Computed values

Within r2SCAN+rVV10, wurtzite-structure AlN containing 16.7 at.% calcium and 16.7 at.% titanium relative to total cations ((0001) film, biaxial strain ε = +3%, one Al₃₂Ca₈Ti₈N₄₈ quasirandom cell, lowest-lying unconstrained +P to −P path found, 48 f.u.) (remark: not checked against measurements) is found to have an activation barrier for ferroelectric switching of 38.4 meV per formula unit.
w-Al₀.₇₅Sc₀.₂₅N with 6.25% O on the anion sublattice and 2.08% compensating vacancies on the cation sublattice (ε = -3% (biaxial), (0001) film, Al₃₅Sc₁₂N₄₅O₃ SQS supercell, collective wurtzite-to-wurtzite inversion via the layered-hexagonal geometry) was studied in r2SCAN (remark: not checked against measurements), where its activation barrier for ferroelectric switching equals 512.3 meV per formula unit and its energy difference between the reversed and initial states at fixed dopant positions equals 11.0 meV per formula unit.
wurtzite-structure AlN containing 16.7 at.% calcium and 16.7 at.% silicon relative to total cations (ε = -2% (biaxial), (0001) film, Al₃₂Ca₈Si₈N₄₈ SQS supercell, collective wurtzite-to-wurtzite inversion via the layered-hexagonal geometry) was studied in r2SCAN (remark: not checked against measurements), where its activation barrier for ferroelectric switching equals 581.2 meV per formula unit, its energy difference between the reversed and initial states at fixed dopant positions equals -10.1 meV per formula unit and its half the switched polarization along c equals 136.1 μC cm⁻².
Within r2SCAN+rVV10, wurtzite-structure AlN containing 37.5 at.% magnesium and 12.5 at.% molybdenum relative to total cations (fully relaxed, one Al₂₄Mg₁₈Mo₆N₄₈ SQS, lowest unconstrained polarization switching pathway found for 48 f.u.) (remark: not checked against measurements; an electronic state is unsure; a structure has almost no gap, so the k-mesh may be too coarse; the saddle is unconfirmed; a structure wasn't relaxed in its final electronic state; sensitive to the k-mesh or electronic state) is found to have an activation barrier for ferroelectric switching of 28.0 meV per formula unit.
wurtzite-structure AlN containing 16.7 at.% calcium and 16.7 at.% zirconium relative to total cations ((0001) film, biaxial strain ε = -2%, one Al₃₂Ca₈Zr₈N₄₈ quasirandom cell, lowest-lying unconstrained +P to −P path found, 48 f.u.) was studied in PBEsol (remark: not checked against measurements), where its activation barrier for ferroelectric switching equals 35.8 meV per formula unit.
polar orthorhombic ZrO₂ (space group Pca2₁) ((101)-oriented film at -1% biaxial strain, lowest unconstrained polarization-switching path found for 32 formula units) was studied in HSE06 on r2SCAN+rVV10 geometries (remark: not checked against measurements; its saddle is one of uniform reversal), where its activation barrier for ferroelectric switching equals 42.2 meV per formula unit.
Within HSE06 on r2SCAN+rVV10 geometries, polar orthorhombic Hf₀.₇₅Zr₀.₂₅O₂ (space group 29) with cation-site Sc at 12.5% and compensating O vacancies on 3.12% of the O sublattice (stress-free boundary conditions, one quasirandom Hf₂₁Zr₇Sc₄O₆₂ simulation cell, whole-cell polarization switching that swaps polar and spacer layers) (remark: not checked against measurements) is found to have an activation barrier for ferroelectric switching of 39.5 meV per formula unit.
Within LDA, ZrO₂ in the polar orthorhombic (Pca2₁) phase with anion-site C (1.56%) and compensating vacancies on 1.56% of the O sites (mechanically free, Zr₃₂CO₆₂ cell, lowest of the unconstrained pathways found for reversing the polarization of 32 formula units) (remark: not checked against measurements; its saddle is one of uniform reversal) is found to have an activation barrier for ferroelectric switching of 9.8 meV per formula unit.
Within HSE06 on r2SCAN+rVV10 geometries, polar orthorhombic HfO₂ (space group 29) with cation-site Ca at 6.25% and compensating O vacancies on 3.12% of the O sublattice ((001)-oriented film at 0% epitaxial strain, biaxial, one Hf₃₀Ca₂O₆₂ special quasirandom structure, uniform switching in which polar layers become spacers and vice versa) (remark: not checked against measurements) is found to have an activation barrier for ferroelectric switching of 66.8 meV per formula unit.
Within LDA, wurtzite-type Zn₀.₆₇Mg₀.₃₃O containing 8.33 at.% substitutional sulfur on an anion basis (zero pressure, single Zn₃₂Mg₁₆O₄₄S₄ SQS realization, uniform (no nucleation or domain walls) switching through the layered hexagonal structure) (remark: not checked against measurements) is found to have an activation barrier for ferroelectric switching of 98.2 meV per formula unit, an energy difference between the reversed and initial states at fixed dopant positions of 8.0 meV per formula unit and a half the switched polarization along c of 82.3 μC cm⁻².
polar orthorhombic (Pca21) Hf0.25Zr0.75O2 with Y on 6.25% of the cation sites and compensating vacancies on 1.56% of the O sites (stress-free, one quasi-random Zr23Hf7Y2O63 cell, uniform polarization reversal with oxygen crossing the cation planes, through Pbcm) was studied in LDA (remark: not checked against measurements), where its activation barrier for ferroelectric switching equals 139.5 meV per formula unit, its energy difference between the reversed and initial states at fixed dopant positions equals 2.6 meV per formula unit and its half the switched polarization along c equals 66.3 μC cm⁻².
Within HSE06 on r2SCAN+rVV10 geometries, polar orthorhombic (Pca21) HfO2 with Gd on 6.25% of the cation sites and compensating vacancies on 1.56% of the O sites ((111) film at +1% biaxial strain, one quasi-random Hf30Gd2O63 cell, lowest unconstrained path found for polarization reversal in 32 formula units) (remark: not checked against measurements; the saddle is unconfirmed) is found to have an activation barrier for ferroelectric switching of 37.0 meV per formula unit.
polar orthorhombic ZrO₂ (space group 29) with cation-site In at 6.25% and compensating O vacancies on 1.56% of the O sublattice (+2% biaxially strained (111) film, disorder represented by a single Zr₃₀In₂O₆₃ SQS, concerted polarization flip along the tetragonal pathway) was studied in r2SCAN+rVV10 (remark: not checked against measurements; probably an upper bound), where its activation barrier for ferroelectric switching equals 20.7 meV per formula unit.
Within HSE06 on r2SCAN+rVV10 geometries, polar orthorhombic HfO₂ (space group 29) with cation-site Be at 3.12% and compensating O vacancies on 1.56% of the O sublattice ((111)-oriented film at +2% epitaxial strain, biaxial, one Hf₃₁BeO₆₃ special quasirandom structure, uniform switching through the Pbcm phase, oxygen ions passing through the cation planes) (remark: not checked against measurements) is found to have an activation barrier for ferroelectric switching of 227.3 meV per formula unit.
Within LDA, polar orthorhombic (Pca21) HfO2 with Si on 3.12% of the cation sites and Sn on 3.12% of the cation sites (stress-free, one quasi-random Hf30SiSnO64 cell, uniform polarization reversal through the tetragonal structure) (remark: not checked against measurements; the tetragonal structure is distorted) is found to have an activation barrier for ferroelectric switching of 52.9 meV per formula unit, an energy difference between the reversed and initial states at fixed dopant positions of 3.8 meV per formula unit and a half the switched polarization along c of 52.3 μC cm⁻².
Within HSE06 on r2SCAN+rVV10 geometries, polar orthorhombic Hf₀.₅Zr₀.₅O₂ (space group 29) with cation-site Mg at 6.25% and compensating O vacancies on 3.12% of the O sublattice ((001) film, biaxial strain ε = -2%, one Hf₁₅Zr₁₅Mg₂O₆₂ quasirandom cell, lowest-lying unconstrained +P to −P path found, 32 f.u.) (remark: not checked against measurements) is found to have an activation barrier for ferroelectric switching of 24.5 meV per formula unit.
HfO₂:Y (Pca2₁, Y on 12.5% of cation sites, 3.12% of O sites vacant for charge balance), dopants filling adjacent (010) cation planes in turn (uniform P → −P switching, O through the cation planes via Pbcm, unstressed Hf₂₈Y₄O₆₂ cell) was studied in PBEsol (remark: not checked against measurements), where its activation barrier for ferroelectric switching equals 163.5 meV per formula unit, its energy difference between the reversed and initial states at fixed dopant positions equals 16.3 meV per formula unit and its half the switched polarization along c equals 69.1 μC cm⁻².
Within HSE06 on r2SCAN+rVV10 geometries, polar orthorhombic (Pca21) Hf0.5Zr0.5O2 with Y on 6.25% of the cation sites and H on 3.12% of the anion sites (stress-free, one quasi-random Hf15Zr15Y2O62H2 cell, lowest unconstrained path found for polarization reversal in 32 formula units) (remark: not checked against measurements) is found to have an activation barrier for ferroelectric switching of 55.5 meV per formula unit.
Within r2SCAN+rVV10, S-substituted polar orthorhombic ZrO₂ (Pca2_1) with S on 3.12% of the anion sites (σ = 0, Zr₃₂O₆₂S₂ cell, uniform +P → tetragonal → −P switching) (remark: not checked against measurements; the tetragonal structure is distorted) is found to have an activation barrier for ferroelectric switching of 80.3 meV per formula unit, an energy difference between the reversed and initial states at fixed dopant positions of 0.0 meV per formula unit and a half the switched polarization along c of 60.4 μC cm⁻².
Within PBEsol, polar orthorhombic HfO₂ (space group 29) with cation-site Y at 6.25% and compensating O vacancies on 1.56% of the O sublattice ((111) film, biaxial strain ε = -1%, one Hf₃₀Y₂O₆₃ quasirandom cell, lowest-lying unconstrained +P to −P path found, 32 f.u.) (remark: not checked against measurements) is found to have an activation barrier for ferroelectric switching of 33.1 meV per formula unit.
wurtzite GaN with Cr on 25% of the cation sites (stress-free, one quasi-random Ga36Cr12N48 cell, uniform polarization reversal through the layered hexagonal structure) was studied in LDA (remark: not checked against measurements; a structure has almost no gap, so the k-mesh may be too coarse; an electronic state is unsure; a structure wasn't relaxed in its final electronic state), where its activation barrier for ferroelectric switching equals 276.9 meV per formula unit and its energy difference between the reversed and initial states at fixed dopant positions equals 0.9 meV per formula unit.
wurtzite AlN with Si on 8.33% of the cation sites and C on 8.33% of the anion sites (zero pressure, single Al₄₄Si₄C₄N₄₄ SQS realization, uniform (no nucleation or domain walls) switching through the layered hexagonal structure) was studied in LDA (remark: not checked against measurements), where its activation barrier for ferroelectric switching equals 235.6 meV per formula unit, its energy difference between the reversed and initial states at fixed dopant positions equals 16.2 meV per formula unit and its half the switched polarization along c equals 139.4 μC cm⁻².
wurtzite-structure ZnO with 12.5% cation-site occupancy by lanthanum and 6.25% charge-compensating metal-site vacancies (fully relaxed, one Zn₃₉La₆O₄₈ SQS, lowest unconstrained polarization switching pathway found for 48 f.u.) was studied in r2SCAN+rVV10 (remark: not checked against measurements), where its activation barrier for ferroelectric switching equals 51.4 meV per formula unit.
Within r2SCAN, wurtzite ZnO with Be on 8.33% of the cation sites ((0001) film at -1% biaxial strain, one quasi-random Zn44Be4O48 cell, lowest unconstrained path found for polarization reversal in 48 formula units) (remark: not checked against measurements) is found to have an activation barrier for ferroelectric switching of 61.3 meV per formula unit.